Calculated properties

compound  space group  theory  remark  result
CrB-type NiB(111) with an α-Al(100) overlayer  -  r2SCAN+rVV10  -  work of separation 2.78 J/m²; shortest distance across 2.15 Å; contact potential -1.10 eV
TiO2(110) (P42/mnm) with a 4H SiC(10-10) overlayer  -  r2SCAN+rVV10  -  work of separation 1.54 J/m²; shortest distance across 1.47 Å; interface dipole 0.171 eV
P-3m1 Tm2O2S(0001) on R-3c Al2O3(0001)  -  r2SCAN+rVV10 with HSE06 band edges  4f levels left out  valence offset (film less substrate) 3.06 eV; conduction offset (film less substrate) -1.00 eV
F-43m BAs(110) on R-3 MgPdF6(01-12)  -  r2SCAN+rVV10 with HSE06 band edges  -  valence offset (film less substrate) 2.57 eV; conduction offset (film less substrate) 0.0865 eV
cubic GaAs(110) with a tetragonal Ba2ZnN2(001) overlayer, coincidence cell 2  -  r2SCAN+rVV10  -  work of separation 0.545 J/m²; shortest distance across 3.36 Å; interface dipole -2.38 eV
β-TeO3(11-20) with a hexagonal NbSe2(0001) overlayer  -  r2SCAN+rVV10  this method failed a lab check: work of separation  work of separation 0.646 J/m²
Cmcm TaB(010) on P4mm BaTiO3(100)  -  r2SCAN+rVV10  -  shortest distance across 2.03 Å; interface dipole 0.256 eV
orthorhombic SrGa2As2O7(011) surface  Pnma, no. 62  r2SCAN meta-GGA  -  surface energy 0.61 J/m2
cubic BeS(110) with a hexagonal AuSn(0001) overlayer  -  r2SCAN+rVV10  this method failed a lab check: work of separation  work of separation 0.102 J/m²
I41md TaAs(101) on P63mc BeO(11-20)  -  r2SCAN+rVV10  this method failed a lab check: work of separation  work of separation 0.619 J/m²
orthorhombic K2S3(110)/tetragonal SrS2(100) interface  -  r2SCAN+rVV10 with HSE06 band edges  -  valence offset (film less substrate) -0.469 eV; conduction offset (film less substrate) -0.477 eV
Fm-3m NdSb(100) on P42/mnm SnO2(100)  -  r2SCAN+rVV10  -  shortest distance across 2.37 Å; interface dipole -1.88 eV